First-principles data

When the gas-phase oxidative addition IrCl(CO)3 + H2O → IrH(OH)Cl(CO)3 is calculated with ωB97X-D3(BJ), the Hirshfeld charge on Ir in the product is 0.18 e.

We ran rev-vdW-DF2 on the dissociation step cyclo[CH(O)CHCHCHCHCH]_ads → C$_6$H$_6$_ads + O_ads on the Ru(0001) slab and found that its O-C bond length in the transition state (breaking bond) is 1.76 Å, its magnitude of the imaginary frequency at the transition state in the rigid-slab approximation is 420 cm⁻¹, its q$_{Bader}$(ads) at the TS is -0.96 e and its ZPVE correction to the forward barrier height is -0.02 eV.

When gaseous Mo(dmae)2 (name: bis(2-dimethylaminoethoxo)molybdenum) is calculated with ωB97M-V without VV10//ωB97X-D3(BJ) (remark: a ground state's spin is unsure), the magnitude of the dipole moment is 0.34 D.

When interstitial carbon (C$_\text{i}$) diffusion in Ni (nickel) (Fm-3m, No. 225) (ferromagnetic) is calculated with r2SCAN on rescaled RPBE geometries (remark: the same calculation in RPBE missed its lab check on diffusivities; this functional tends to overestimate metals' moments), the E$_m$ (3D diffusion, without ZPE) is 1.69 eV and the ZPE-corrected 3D migration barrier (ZPE from RPBE) is 1.66 eV.